CHGNet 0.3.0+D3(BJ) (machine-learned potential) gives Sb₂S₂Se in R3̄m a lowest zone-centre optic mode frequency (negative when imaginary) of 29.53 cm^-1. PBEsol predicts that BaIn2P2 in P63/mmc has a bulk modulus of 53 GPa. r²SCAN gives Ni₉Fe₂V in Immm (remark: doubtful) an average distance from Fe to its 12 nearest neighbors of 2.489 Å. r²SCAN predicts that Sc2O2S in P-3m1 (-3% uniaxial strain along [0001]) has an average lateral strain of 0.880 %. MACE-MPA-0 (machine-learned potential) gives VBa₂O₄ in I4/mmm (+3% biaxial strain in the (100) plane) a lowest zone-centre optic mode frequency (negative when imaginary) of 60.42 cm^-1. HSE06 predicts that ScY₃O₆ in R3̄ (+1% uniaxial strain along [11-20]) has a theoretical smallest direct gap of 6.204 eV. LDA predicts that Pd2InGa in P4/mmm has a density of states within about 0.2 eV of the Fermi energy of 0.372 states/eV per atom and a mean magnitude of the group velocity on the Fermi surface of 7.699 10⁵ m/s. r²SCAN predicts that Zn₂AgBa in R3m has a formation enthalpy of -0.21 eV/atom.